First-principles data

HSE06 on r2SCAN geometries run on a-InGaZnO4 (low density, 5.24 g/cc), O atom (bonded to 3 Ga and 1 Zn; to 2 Ga and 1 Zn without the defect; 2.73 Å from the defect) at an O vacancy holding two H (charge 0; as two H on metals; the missing O was bonded to 2 In and 2 Zn; nearest metals In at 1.9 Å, In at 2.2 Å, Zn at 2.3 Å, Zn at 2.3 Å and Ga at 3.4 Å) (remark: such values missed their lab check; a learned potential made the glass) finished: ¹⁷O C_Q = 3.39 MHz